Calculated properties

Q: What does GGA-PBEsol give for AcLaTl2Te3Se in Pm, no. 6?
A: The orientationally averaged effective hole mass (harmonic average) is 0.265 m₀, the G_H is 16.82 GPa, the Young's modulus (Voigt–Reuss–Hill average) is 42.61 GPa, the highest zone-center phonon frequency of the computed cell is 133.3 cm⁻¹, the energy of mixing ΔE_mix (reference states: AcLaTl2Se4 and AcLaTl2Te4, both in space group P2/m) is 8.265 meV/atom and the Hill-averaged Poisson ratio is 0.266.

Q: What does r²SCAN give for BaGa in I4/mmm, no. 139?
A: The lattice parameter along the a axis is 7.468 Å and the lattice constant c is 9.218 Å.

Q: What does GGA-PBEsol give for the point defect Ag_Cu (site 1 of 2) in tricopper silicide (Cu3Si) in Pmmn, no. 59 (1-in-24 replacement)?
A: The lattice parameter along the a axis is 4.091 Å, the length of lattice vector b is 5.158 Å, the lattice constant c is 4.453 Å, the average bond length at the dopant site (12 nearest neighbors) is 2.626 Å and the volumetric strain based on volume per atom is 1.800 %.

Q: What does HSE give for a (0001)-oriented Sc4Co2Cu surface in R-3m, no. 166 (thickness t = 21.1 Å)?
A: The workfunction is 2.85 eV.

Task: estimate the HSE result for Fe substituting for Ga (site 5 of 5) in In2Ga5As5Sb2 in Cm (1 in 15) (remark: doubtful: the moment doesn't fit the electron count, so bands are partly filled on this k-mesh).
Answer: calculated energy gap between occupied and unoccupied states 0.000 eV, M_tot per cell 4 Bohr magnetons and largest local magnetic moment (spin contribution) 3.380 Bohr magnetons

Task: estimate the r2SCAN+D3(BJ) result for the neutral point defect V_Ga (3-fold site) in Sr6Ga5N in R-3c, no. 167 (periodic cell with 24 atoms).
Answer: density of states N(E) averaged over approximately E_F ± 0.4 eV 0.424 states/eV per atom

Task: estimate the HISS result for a (010)-oriented MgBeSe2 surface in Cm, no. 8 (thickness t = 9.6 Å).
Answer: IP 6.89 eV

Task: estimate the GGA-PBEsol result for a (10-10)-oriented GdCuCd surface in P-62m, no. 189 (thickness t = 19.2 Å).
Answer: net magnetization 2.45 μB/atom